Within r²SCAN+rVV10, an Au(111)/GaP(111)B stack is found to have a smallest cross-interface atomic separation of 2.37 Å and a dipole potential step across the interface of -0.44 eV.

Within r²SCAN+rVV10, a NiAl(110)/V<sub>2</sub>Se<sub>9</sub>(110) stack is found to have a smallest cross-interface atomic separation of 2.32 Å and a dipole potential step across the interface of -0.03 eV.

a Dy(10-10)/LaCuOS(001) stack was studied in r²SCAN+rVV10, where its smallest cross-interface atomic separation equals 2.59 Å and its dipole potential step across the interface equals -0.49 eV.

P41212 TeO2(101) on I-42d SiO2(101) was studied in r²SCAN+rVV10, where its smallest cross-interface atomic separation equals 1.64 Å.

a Ta<sub>2</sub>N(0001)/hexagonal BN(0001) stack was studied in r²SCAN+rVV10, where its smallest cross-interface atomic separation equals 2.23 Å and its dipole potential step across the interface equals 1.31 eV.

Within r²SCAN+rVV10, an AuSn(10-11)/AlGaAs<sub>2</sub>(100) [zincblende (110)] stack is found to have a smallest cross-interface atomic separation of 2.47 Å and a dipole potential step across the interface of -0.11 eV.

Within r²SCAN+rVV10, Im-3m Mo(110) on Fm-3m Ba2MgWO6(110) is found to have a smallest cross-interface atomic separation of 2.17 Å and a dipole potential step across the interface of 1.44 eV.

Within r²SCAN+rVV10, a TiGa<sub>3</sub>(001)/BeO(10-10) stack is found to have a smallest cross-interface atomic separation of 2.17 Å and a dipole potential step across the interface of 0.67 eV.

Within r²SCAN+rVV10, Pm-3m YAg(110) on P21/c As2S3(010) is found to have a smallest cross-interface atomic separation of 2.46 Å and a dipole potential step across the interface of -1.34 eV.

a MoSi<sub>2</sub>(001)/BaTe(100) stack was studied in r²SCAN+rVV10, where its smallest cross-interface atomic separation equals 2.68 Å and its dipole potential step across the interface equals 1.28 eV.

Within r²SCAN+rVV10, a PrMg(110)/Sr<sub>2</sub>GeSe<sub>4</sub>(100) stack is found to have a smallest cross-interface atomic separation of 2.53 Å and a dipole potential step across the interface of 0.10 eV.

Within r²SCAN+rVV10, a NbTe<sub>2</sub>(20-1)/Sr<sub>3</sub>SiO(100) stack is found to have a smallest cross-interface atomic separation of 3.14 Å and a dipole potential step across the interface of 2.80 eV.